Calculated properties

According to optB88-vdW on rev-vdW-DF2 geometries, an ordered monolayer of the alcohol C10H5F17O (R-OH → RO* + H*, R = 1H,1H,2H,2H-perfluorodecyl, H* on a surface anion) on uncoated rutile-phase GeO$_{2}$(110) (Γ = 3.74 molecules nm⁻², 2/cell) (remark: not checked against measurements; sensitive to the slab's thickness; protons moved, so the layer isn't quite the equation's product) has a reaction energy per molecule relative to the uncoated surface and gas-phase molecules (negative = favorable) of -2.64 eV.
At the ωB97M-V/C-PCM//B3LYP-D4 level, the aqueous-phase reaction of F⁻/NH$_{4}$⁺ with the low-k OSG model cluster Si(OH)F$_{2}$–CH$_{3}$ that breaks the Si–C bond (3 more waters included explicitly, 1 mol dm⁻³ etchant with its components already associated, proceeds associatively) (remark: this method missed its lab check) shows a ΔG(INT3, adduct) vs. separated reactants at 25 °C of 52.4 kJ/mol, a Gibbs energy of the fourth transition state relative to the separated reactants (Si-C breaks and H transfer, 25 °C) of 149.3 kJ/mol and a relative free energy of the product complex (PC) at 25 °C, with the sum of the isolated reactants set to zero of -101.6 kJ/mol.
According to ωB97M-V//ωB97X-D3(BJ), the gas-phase dissociative ionization PdF(hfac) + e⁻ → PdF + hfac⁺ (rearranged) + 2 e⁻ (hfac: hexafluoroacetylacetonato) (remark: not checked against measurements) has a thermodynamic threshold energy at 0 K of 12.62 eV.
According to HSE06 ΔSCF on r2SCAN+rVV10 geometries, a Si atom (in SiH3; bonded to 3 H, and to O of the surface) of the adsorbed product of the step O-H* + SiH3(NiPr2) → O-SiH3* + HNiPr2 on hydroxylated m-HfO$_{2}$($\bar{1}$11) with 2.3 terminal OH, 2.3 bridging OH and 2.3 H$_{2}$O per nm² (surface coverage 0.76 nm⁻²) (remark: not checked against measurements; the product may have lower forms) has a Si 2p3/2 core-level shift with respect to gaseous SiH$_{3}$(NiPr$_{2}$) (its Si bound to 3 H and N) of -0.27 eV.
At the r²SCAN level, an O atom (bonded to 1 In and 2 Zn; to 2 In and 2 Zn without the defect; 3.05 Å from the defect) at an O vacancy (charge +2; the missing O was bonded to 2 In and 2 Zn; nearest metals Zn at 2.1 Å, In at 2.3 Å, Zn at 2.5 Å, In at 3.0 Å and In at 3.6 Å) in amorphous ternary oxide containing indium and zinc in a mole ratio of 1 to 1 (remark: not checked against measurements; a learned potential made the glass; includes a lasting rearrangement of the glass; without the cell's charged background, about 0.2 eV higher per unit of positive charge; with the core hole its sign may differ) shows an initial-state O 1s core-level shift (CLS) from the mean O binding energy in the defect-free film of 0.53 eV and an O 1s binding energy shift in the initial-state approximation, relative to the same atom without the defect of 0.31 eV.
At the HSE06 on r2SCAN geometries level, an O atom (bonded to 2 Ga; 3.60 Å from the defect) at an O vacancy (charge +2; the missing O was bonded to 2 Ga and 2 Zn; nearest metals Ga at 2.2 Å, Ga at 2.4 Å, Zn at 2.5 Å, Zn at 2.8 Å and Ga at 3.4 Å) in amorphous ternary oxide containing gallium and zinc in a mole ratio of 5 to 1 (remark: such values missed their lab check; a learned potential made the glass) shows a NQCC C_Q for ¹⁷O of 5.44 MHz.
According to collision-limit rate theory on PW6B95-D3(BJ)//ωB97X-D3(BJ), the gas-phase protolysis Al(CH3O)2Cl + CH3OH → Al(CH3O)3 + HCl (remark: the same calculation in ωB97M-V missed its lab check on rates; no saddle was found, and the real rate may be far lower) has a log10 of an upper limit on the rate constant (cm³ molecule⁻¹ s⁻¹) at 100 °C in the high-pressure limit of -14.1, a log10 of an upper limit on the rate constant (cm³ molecule⁻¹ s⁻¹) at 200 °C in the high-pressure limit of -13.4, a log10 of an upper limit on the rate constant (cm³ molecule⁻¹ s⁻¹) at 300 °C in the high-pressure limit of -12.9 and a log10 of an upper limit on the rate constant (cm³ molecule⁻¹ s⁻¹) at 400 °C in the high-pressure limit of -12.5.
According to HSE06-D3//r2SCAN+rVV10, Hf(NEtMe)4 adsorbed on Ge(100)-(2×1), with one OH and one H on each dimer, and every OH on the same side of the row (coverage 0.39 per nm², reacted: HfC12H33N4 (with H from the surface, on O)) (remark: not checked against measurements; other products may be lower) has a reactive adsorption energy from the gas (negative if exothermic) of -2.48 eV.